Calculated properties

EAM (force field) gives tetragonal Ag3Pt (I4/mmm) a C44 of 66.01 GPa, a νH of 0.360, a polycrystalline longitudinal elastic wave velocity vl of 3.899 km/s, a transverse elastic wave velocity in the polycrystal of 1.823 km/s and an elastic Debye temperature θD of 243.3 K.

r²SCAN gives the (11-20) face of trigonal GaBNP (P3m1) (9.5 Å film) a specific surface energy of 1.08 J m⁻².

GAM gives the (001) face of monoclinic Ga2Zn3Ag2 (C2/m) (19.6 Å film) a workfunction of 4.18 eV.

r²SCAN gives rhombohedral AgNi6S8 (R-3) an a of 9.049 Å and a unit-cell edge length c of 10.19 Å.